First-principles data

compound, system, functional, remark, principal value of A(⁶⁹Ga) closest to zero [MHz], intermediate-magnitude principal value of the ⁶⁹Ga hyperfine tensor [MHz], ⁶⁹Ga principal hyperfine coupling constant (largest in magnitude) [MHz]
GaN (gallium nitride), "gallium monovacancy adjacent to boron substituting for gallium, charge 0, spin 3/2, about C1 symmetry, nucleus: Ga with 4 N at 1.93 to 1.99 Å, 1.99 Å from the atom with the most spin", DFT-HSE06, the isotropic part lacks core polarization, -31.4, -32.4, -33.5